compound  space group  functional  rms displacement at 298 K (Rb, a) [Å]  rms displacement at 298 K (Rb, b) [Å]  rms displacement at 298 K (Rb, c) [Å]  rms displacement at 298 K (K, a) [Å]  rms displacement at 298 K (K, b) [Å]  rms displacement at 298 K (K, c) [Å]
RbKN2O6  C2/c, monoclinic  r2SCAN  0.187  0.178  0.191  0.181  0.174  0.171